2H-aluminium nitride, missing Al atom neighboring Zn substituting for Al, charge 0, spin 1, about Cs symmetry, nucleus: Al with 4 N at 1.85 to 1.90 Å, 4.66 Å from the atom with the most spin, mean of 2 alike / DD-PBE0 on HSE06 geometries (remark: the ground state is unsure; may be spin-contaminated) / ²⁷Al CQ: 3.08 MHz / N↑ − N↓ in the atom's Voronoi cell: -0.004 electrons